Within r2SCAN+rVV10, RuAsTe (space group P21/c) is found to have an aa component of the lattice thermal conductivity tensor at 300 K (BTE with r2SCAN force constants) of 23.31 W m-1 K-1, a r2SCAN lattice thermal conductivity κ_L in the b direction at 300 K from the phonon Boltzmann equation of 24.84 W m-1 K-1, a κ_L,c(300 K) from DFT (r2SCAN) + phonon BTE of 25.62 W m-1 K-1, a Λ_50 at 300 K (phonon BTE, r2SCAN) of 89.5 nm, an isotopically pure average lattice thermal conductivity at 300 K (r2SCAN, BTE) of 26.53 W m-1 K-1 and a 4-phonon to total scattering rate ratio for heat-carrying modes (phonon BTE, r2SCAN, 300 K) of 2.9 %.